Calculations on HNSr (Cmcm) with PBEsol yield a heat of formation of -0.8 eV atom⁻¹.

Calculations on AsMg2Na2Sb (P4/nmm) (m/n superlattice, m = 2, n = 2) with PBEsol (remark: doubtful) yield a reciprocal of the direction-averaged inverse hole effective mass of 0.439 mₑ.